Relaxed structures from a DFT study of Ti(NH)I3 adsorbed on N/Ti-terminated TiN(100)

They can include metastable forms and reference structures, such as a clean host or a free molecule. Learned potentials proposed many of the starting structures, and made any amorphous part.

A slab (HI3N49Ti49), relaxed in rev-vdW-DF2 with the first 48 atoms held:
102
Lattice="10.7848 0 0 -4.148 9.9552 0 0 0 25" pbc="T T F"
N 0.01 0 6
Ti 2.084 0.415 6
N 4.158 0.83 6
Ti 6.232 1.244 6
N 8.306 1.659 6
Ti -0.405 2.074 6
N 1.669 2.489 6
Ti 3.743 2.904 6
N 5.817 3.318 6
Ti 7.891 3.733 6
N -0.82 4.148 6
Ti 1.254 4.563 6
N 3.328 4.978 6
Ti 5.402 5.392 6
N 7.476 5.807 6
Ti -1.234 6.222 6
N 0.84 6.637 6
Ti 2.914 7.052 6
N 4.988 7.466 6
Ti 7.062 7.881 6
N -1.649 8.296 6
Ti 0.425 8.711 6
N 2.499 9.126 6
Ti 4.573 9.54 6
Ti 0.01 0 8.115
N 2.084 0.415 8.115
Ti 4.158 0.83 8.115
N 6.232 1.244 8.115
Ti 8.306 1.659 8.115
N -0.405 2.074 8.115
Ti 1.669 2.489 8.115
N 3.743 2.904 8.115
Ti 5.817 3.318 8.115
N 7.891 3.733 8.115
Ti -0.82 4.148 8.115
N 1.254 4.563 8.115
Ti 3.328 4.978 8.115
N 5.402 5.392 8.115
Ti 7.476 5.807 8.115
N -1.234 6.222 8.115
Ti 0.84 6.637 8.115
N 2.914 7.052 8.115
Ti 4.988 7.466 8.115
N 7.062 7.881 8.115
Ti -1.649 8.296 8.115
N 0.425 8.711 8.115
Ti 2.499 9.126 8.115
N 4.573 9.54 8.115
Ti 2.064 0.411 10.217
N 4.161 0.831 10.237
Ti 6.268 1.223 10.226
Ti -0.423 2.049 10.227
N 1.668 2.49 10.241
Ti 3.752 2.9 10.209
N 5.818 3.32 10.245
Ti 7.895 3.706 10.22
N -0.82 4.144 10.243
Ti 1.252 4.563 10.218
N 3.328 4.98 10.243
Ti 5.397 5.429 10.228
N 7.475 5.808 10.24
Ti -1.243 6.223 10.212
N 0.841 6.637 10.243
Ti 2.937 7.077 10.219
Ti 7.021 7.901 10.217
N -1.652 8.295 10.238
Ti 0.446 8.717 10.216
N 8.31 1.643 10.268
N 4.985 7.473 10.264
N 2.511 9.127 10.26
N 6.636 9.953 10.26
Ti 4.575 9.531 10.418
Ti 4.146 0.843 12.225
Ti 1.677 2.508 12.233
Ti 5.806 3.321 12.235
Ti -0.809 4.154 12.239
Ti 3.316 4.967 12.232
Ti 7.492 5.802 12.226
Ti 0.828 6.617 12.236
Ti -1.635 8.285 12.227
Ti 0.104 0.025 12.348
N 2.122 0.427 12.316
N 6.214 1.253 12.339
N -0.385 2.093 12.343
N 7.887 3.765 12.321
N 2.888 7.024 12.311
N 7.09 7.868 12.306
N 0.386 8.703 12.317
Ti 2.404 9.108 12.348
Ti 8.294 1.731 12.373
N 3.744 2.905 12.373
N 1.256 4.563 12.38
N 5.407 5.366 12.375
N -1.237 6.221 12.376
Ti 5.001 7.402 12.476
N 4.574 9.536 12.529
N 4.97 7.552 14.474
Ti 4.611 9.35 14.496
I 8.212 2.141 15.234
H 5.124 6.809 15.163
I 1.97 8.878 15.227
I -3.554 9.925 15.227
